Simulation summary

crystal	method	work of separation per unit area [J m⁻²]	minimum interfacial distance [Å]	dipole-induced potential shift at the interface [eV]
NaCl(100)/CaZrO₃(001) interface, coincidence cell 2	r²SCAN+rVV10	0.474	2.35	-0.0767